When the band of the symmetric B-F stretch of F bonded to B (one mode per cell) at the reacting site before the step F* + BF2* → BF3 (earlier: BF3 dissociates at its bond to F) on uncovered (111) face of iridium (slab model with a cell area of 1.0 nm²) is calculated with r2SCAN+rVV10 (remark: such values missed their lab check in r2SCAN+rVV10), the vibrational frequency in the harmonic approximation is 1105 cm^-1.
When the cleavage of AlHI* into AlH* and I* on the Al/Cu-terminated (101) surface of θ-phase CuAl$_{2}$ is calculated with RPBE//rev-vdW-DF2 (remark: this method puts whole depositions too far uphill), the energy change of the surface reaction, each species adsorbed on its own is -0.04 eV.
When a knocked-on silicon atom in Si$_{2}$N$_{2}$O (disilicon dinitride oxide) (sinoite structure, c < b < a, PKA bonded to 3 N and 1 O, 200-atom cell, 0 K, recoil along [-0.25 0.69 1], 46° from the nearest bond direction, impact parameter 0.5 Å to the O atom 3.3 Å ahead) is calculated with r2SCAN molecular dynamics, the maximum kinetic energy of any atom other than the PKA at a recoil energy of 35.7 eV is 4.9 eV, the maximum kinetic energy of any atom other than the PKA at a recoil energy of 42.8 eV is 8.1 eV, the maximum kinetic energy of any atom other than the PKA at a recoil energy of 46.9 eV is 10.4 eV and the maximum kinetic energy of any atom other than the PKA at a recoil energy of 51.4 eV is 13.0 eV.
We ran rev-vdW-DF2 on RhCl₂* on Al/Rh-terminated RhAl(110) precovered with 7.9 CH/nm² (cell cross-section 1.01 nm^2) (remark: the surface itself rearranges; the search may have missed a lower arrangement of the layer) and found that its total net Bader charge summed over the adsorbate atoms is -1.62 e, its change in work function due to adsorption is 0.60 eV and its highest adsorbate normal-mode frequency (harmonic approximation) is 305 cm^-1.
When the etch step HF(g) → F (on 2 Ni) + H (on 2 Ni) (HF breaking its H-F bond) on (100)-oriented nickel with a clean surface (in-plane supercell area: 0.96 nm2) is calculated with transition-state theory on rev-vdW-DF2//r2SCAN+rVV10 (remark: not checked against measurements), the log10(rate/s⁻¹) per free site, from the gas at 1 Torr and 25 °C is 2.9, the log10(rate/s⁻¹) per free site, from the gas at 1 Torr and 250 °C is 3.0 and the log10(rate/s⁻¹) per free site, from the gas at 1 Torr and 600 °C is 3.2.
We ran r2SCAN on W-site Hf in amorphous W$_{4}$N (avg. over sites) (remark: not checked against measurements; a learned potential made the glass; only 2 sites gave a value; sites were chosen for an easy hop of the host's atom) and found that its binding energy to a neighboring W vacancy (positive = attractive) is 0.49 eV and its vacancy-hop activation energy relative to W self-diffusion (migration barrier difference minus binding energy) is -1.42 eV.
When an O atom (bonded to 3 Ga; 2.69 Å from the defect) at an O vacancy with one H 3.4 Å away (charge -1; as H on metal; the missing O was bonded to 2 Ga and 2 Zn; the metals nearest to the vacant site are Zn at 1.3 Å, Zn at 1.6 Å, Ga at 2.3 Å, In at 2.8 Å and Ga at 3.2 Å) in a-InGaZnO$_{4}$ cooled at a rate of 3 × 10¹² K/s is calculated with LAK on r2SCAN geometries (remark: such values missed their lab check; a learned potential made the glass; it may ionize in a larger cell; metals trap two of the electrons, and in HSE06 such forms are almost never as stable as charge +1), the ¹⁷O quadrupole coupling C_Q (eQV_zz/h) is 5.48 MHz.
We ran r2SCAN on NbAl$_{3}$ (niobium trialuminide) (I4/mmm, No. 139) (D0₂₂ structure, uniaxial strain normal to (110), lateral dimensions fixed) and found that its elastic strain energy per atom under a tensile strain of 1.2% is 2.3 meV atom⁻¹, its elastic strain energy per atom under a tensile strain of 3% is 13.5 meV atom⁻¹, its elastic strain energy per atom under a tensile strain of 6% is 49.6 meV atom⁻¹, its elastic strain energy per atom under a tensile strain of 9% is 102.6 meV atom⁻¹, its elastic strain energy per atom under a tensile strain of 12% is 167.9 meV atom⁻¹ and its elastic strain energy per atom under a tensile strain of 15% is 241.8 meV atom⁻¹.
We ran PBEsol on the band of the umbrella of CH3 bonded to Pt (2 modes per cell) at the reacting site after the step Pt(MeCp)Me3 → Pt(MeCp)Me2* + Me* on Ru(0001), with a quarter layer of O in hcp hollows (2×2) (1.0 nm² cell) (remark: not checked against measurements; the product may have lower forms) and found that its absolute IR intensity A per cell (E-field perpendicular to the surface) is 0.1 km/mol.
When the Si-F pair (SiHf–FO) in monoclinic hafnium oxide (charge 0, spin 1/2, on the O site with 3 Hf at a mean 2.08 Å, about C1 symmetry, nucleus: O with 1 Si at 1.72 Å and 2 Hf at 2.12 to 2.13 Å, 1.72 Å from the atom with the most spin) is calculated with r2SCAN on HSE06 geometries (remark: in a test radical the isotropic part was over 25% off the all-electron value), the isotropic part of the ¹⁷O hyperfine tensor is -35.8 MHz and the A$_{dip}$(¹⁷O) (A∥ = A$_{iso}$ + 2A_dip) is -7.89 MHz.
When SiHCl$_{3}$* dissociation to SiCl$_{3}$* + H* over Si-precovered, Si-terminated tetragonal WSi$_{2}$(112) (14.5 adatoms/nm²) (periodic surface cell of 1.24 square nanometres) is calculated with RPBE//rev-vdW-DF2 (remark: an adsorbed state may be short-lived; the search may have missed a lower arrangement of the layer; the reactant is unbound in this method, so this means little), the E$_{a}$ from the adsorbed reactant is 0.61 eV.
When a Ga atom (bonded to 4 O; 3.41 Å from the defect) at an O vacancy holding one H (charge +1; as H on metal; the missing O was bonded to 1 In and 2 Ga; nearest metals Ga at 1.8 Å, In at 1.9 Å, Ga at 2.8 Å, Ga at 3.3 Å and Ga at 3.4 Å) in amorphous In-Ga-Zn oxide (In:Ga:Zn = 2:3:1) is calculated with HSE06 on r2SCAN geometries (remark: such values missed their lab check; a learned potential made the glass), the C_Q (e²qQ/h) of ⁷¹Ga is 22.4 MHz.
We ran HSE06-D3(BJ)//r2SCAN+rVV10 on the reaction O-H* + ZnMe2 → O-ZnMe* + CH4 (first ligand exchange) on low-cristobalite SiO$_{2}$(101) carrying 4.9 single (Q³) SiOH groups per 100 Å² (computational cell spanning 1.63 nm^2) (remark: not checked against measurements) and found that its pre-reaction adsorption energy (negative = energetically favorable) is -0.54 eV, its E(separated products) − E(separated reactants) is -1.28 eV, its reaction energy ΔE$_{r}$ before product desorption, referenced to the separated reactants is -1.43 eV and its desorption energy of the gas-phase product is 0.15 eV.
We ran HSE06-D3(BJ)//r2SCAN+rVV10 on the reaction N-H* + NiCp2 → N-Ni(C5H5)* + CpH (first ligand exchange) on β-Si$_{3}$N$_{4}$(0001) terminated with 6.0 NH$_{2}$ and 6.0 NH groups per nm² (1.50 nm² simulation cell) (remark: not checked against measurements; a second program differs on some of this step's energies) and found that its energy of reaction between isolated reactants and isolated products is 0.84 eV, its energy of the adsorbed products relative to the separated reactants, before desorption is 0.43 eV and its desorption energy of the gaseous product is 0.41 eV.
We ran HSE06-D3(BJ)//r2SCAN+rVV10 with a ωB97M-V cluster correction on the etch step H(g) → H (on its neighbour Ge), with the surface's Ge-Ge parted (the first reaction of H• near the Ge-Ge chain bond of (*Ge)(*GeF)2GeF) on Ge(110), with one F on each top Ge atom (1.36 nm² cell) (remark: not checked against measurements) and found that its energy of reaction, separated reactants to product is -1.32 eV.
We ran HISS on interstitial H near the interface of nitrided SiO2 on Si0.75Ge0.25(110) strained to Si (9.5 Å deep in Si$_{0.75}$Ge$_{0.25}$ from interface 1, bonded to 2 Si in the +1 charge state and to 1 Si in the -1 state) (remark: one site in one model; shallow levels aren't counted) and found that its lowest-energy charge state with the Fermi level at the Si$_{0.75}$Ge$_{0.25}$ valence band edge is 1 e and its lowest-energy charge state with the Fermi level at the Si$_{0.75}$Ge$_{0.25}$ CBM is -1 e.
We ran DD-RSH-CAM on K replacing Zr (KZr) in monoclinic zirconia and found that its displacement of K from the lattice site in charge state +1 is 0.64 Å.
When the C vacancy at the Si core of the Frank partial of vacancy type in SiC (P63mc) (4H polytype, Burgers vector 1/4[0001], line along ⟨11-20⟩, fault plane (0001), lowest core structure found, one defect per 12.3 Å of line) is calculated with HSE06 on r2SCAN geometries (remark: the same calculation in r2SCAN missed its lab check in Si; may include the metastable core's own relaxation), the defect–dislocation binding energy at midgap E$_{F}$, q = 0 at the core and q = +2 in the bulk, positive for attraction is 2.73 eV, the E$_{b}$ to the dislocation (q = +2, E$_{b}$ > 0 attractive) is 1.80 eV, the E$_{b}$ to the dislocation (q = +1, E$_{b}$ > 0 attractive) is 2.47 eV and the E$_{b}$ to the dislocation (q = 0, E$_{b}$ > 0 attractive) is 2.94 eV.
When the reaction Al(iPr-amd)Cl* → Al(iPr-amd)* + Cl* on Al/Cu-terminated η2-CuAl(001) (axes b < c < a) (iPr-amd: N,N'-diisopropylacetamidinate) is calculated with rev-vdW-DF2 (remark: this method puts whole depositions too far uphill), the energy change of the surface reaction, each species adsorbed on its own is 0.73 eV.
We ran RPBE//rev-vdW-DF2 on ScCp3 adsorbed on Al/Sc-terminated Al3Sc(111) precovered with 10.3 Sc per nm² (periodic surface cell of 2.03 square nanometres) (remark: the same calculation in rev-vdW-DF2 missed its lab check on clean surfaces; an adsorbed state may be short-lived; it may split as it lands; it binds differently on the clean surface) and found that its change in adsorption energy relative to the clean surface (positive = weaker binding) is -0.57 eV.
We ran rev-vdW-DF2 on a bilayer of GaSe-type Ga2SeTe (Se-Ga-Ga-Te from the bottom) on SnSe2 in AbC CaaC stacking (stacking notation starts at the bottom, capitals mark anions, common in-plane lattice imposed on the layers) (remark: not checked against measurements; rough, as the gap is nearly or fully closed; sensitive to the choice of valence shells) and found that its energy relative to AbC AbbA stacking is 92.95 meV per unit cell and its van der Waals gap (distance between facing atomic planes) is 3.825 Å.
We ran r2SCAN ΔSCF on r2SCAN+rVV10 geometries on a Cl atom (bonded to 4 Cu of the surface) of adsorbed atomic Cl on uncovered (100) face of copper (adsorbed at an areal density of 0.99/nm²) and found that its Cl 2p3/2 BE (vs. E$_{F}$, one-point calibration to experiment) is 198.70 eV.
We ran HSE06 on r2SCAN geometries on an O atom (bonded to 2 Ga and 1 Zn at 1.80 to 2.15 Å) in amorphous Ga-Zn oxide (Ga:Zn = 5:1) (defect-free, quenched sample 7) (remark: such values missed their lab check; a learned potential made the glass) and found that its ¹⁷O quadrupole coupling C_Q (eQV_zz/h) is -5.02 MHz.
When monoclinic HfO$_{2}$ of space group P21/c doped with La (12.5% of cation sites) and Si (6.25% of cation sites), compensated by vacancies on 3.12% of O sites (fully relaxed Hf$_{26}$La$_{4}$Si$_{2}$O$_{62}$ supercell, one special quasi-random structure) is calculated with PBEsol (remark: not checked against measurements; a more distorted form of the stress-free monoclinic phase is lower), the energy above the polar orthorhombic phase (Pca2_1) is 3.1 meV per formula unit.
When a Ga atom (bonded to 4 O; 3.32 Å from the defect) at an O vacancy holding one H (charge +1; as H on metal; the missing O was bonded to 3 Ga; nearest metals Ga at 1.8 Å, Ga at 2.1 Å, Ga at 2.4 Å, Ga at 3.2 Å and Ga at 3.5 Å) in Ga$_{2}$O$_{3}$ (amorphous) is calculated with LAK on r2SCAN geometries (remark: such values missed their lab check; a learned potential made the glass), the C_Q (e²qQ/h) of ⁷¹Ga is -7.6 MHz.
We ran r2SCAN+rVV10 on a Cl atom (bonded to Si, and to Rh of the surface; one of 3 alike) of intact adsorbed SiHCl3 on uncovered (111) face of rhodium (adsorbed at an areal density of 1.01/nm²) (remark: at best metastable, as a reacted form is lower) and found that its interatomic distance between bonded Cl and Si atoms is 2.04 Å, its Cl(adsorbate)-Rh(surface) bond distance is 2.80 Å and its vertical offset Δz from the highest non-H atom of the pre-adsorption surface is 2.8 Å.
We ran HSE06 on an O vacancy with added H near the interface of amorphous ZrO2 on amorphous Al2O3 (5.4 Å into the amorphous ZrO2 from interface 1) (remark: one site in one model; a lower structure may be missing; the passivant doesn't stay bonded at the defect; includes a wider rearrangement of the stack; not checked against measurements) and found that its defect passivation energy, H$_{2}$ molecule reference, mid-gap Fermi level of amorphous ZrO$_{2}$ (negative = energy released) is -0.59 eV.
When a surface Ti atom (bonded to H and 5 O; 0.7 Å below the adsorbate-free surface's top heavy atom) beside the adsorbed product of the step SiH3* → SiH2* + H* (earlier: SiH3(NiPr2) dissociates at its bond to NiPr2) on bare anatase TiO2(101) (coverage 0.86 per nm²) is calculated with r2SCAN ΔSCF on r2SCAN+rVV10 geometries (remark: its lab check passed, but had no case like this; the product may have lower forms; less sure, as electrons probably drifted into a level that the hole pulls down; less sure for a transition metal in a compound), the Ti 2p3/2 chemical shift referenced to the substrate's own Ti 2p3/2 line is -0.73 eV and the core-hole screening contribution to the Ti 2p3/2 BE shift relative to the substrate signal is 0.00 eV.
When the reaction Pt(MeCp)(CH3)2* → Pt(MeCp)(CH3)* + CH3* on Si-terminated PtSi(011) (axes b < a < c) is calculated with rev-vdW-DF2, the TS imaginary mode frequency with a frozen slab (absolute value) is 213 cm^-1 and the transition-state net Bader charge of the adsorbate is -1.42 e.
We ran r2SCAN on a Ga atom (bonded to 5 O; to 4 O without the defect; 3.92 Å from the defect) at an O vacancy with one H 2.1 Å away (charge -1; as H on metal; the missing O was bonded to 1 In, 1 Ga and 1 Zn; the metals nearest to the vacant site are Zn at 1.5 Å, Ga at 1.6 Å, In at 2.4 Å, Ga at 3.1 Å and Zn at 3.3 Å) in amorphous InGaZnO_x (In/Ga/Zn molar ratio 1/3/2) (remark: not checked against measurements; a learned potential made the glass; the structure isn't a minimum in HSE06; metals trap two of the electrons, and in HSE06 such forms are almost never as stable as charge +1; without the cell's charged background, about 0.2 eV higher per unit of positive charge; with the core hole its sign may differ) and found that its Ga 1s binding energy shift without final-state effects, relative to the Ga average in the defect-free film is -0.31 eV and its defect-induced initial-state shift in the Ga 1s binding energy of the same atom is -0.25 eV.
When Ge on Cd's site in zinc-blende CdTe (F-43m) is calculated with HSE06, the PL band width W(300 K) for electron capture by the +1 state is 0.30 eV.
When SiH$_{3}$N(CH$_{3}$)$_{2}$ on Si-terminated Mo$_{3}$Si(110) with 3.0 preadsorbed CO per nm² (periodic surface cell of 1.35 square nanometres) is calculated with rev-vdW-DF2 (remark: this method missed its lab check on clean surfaces), the adsorption energy E$_{ads}$ (negative = bound) is -2.30 eV and the change in adsorption energy relative to the clean surface (positive = weaker binding) is -0.03 eV.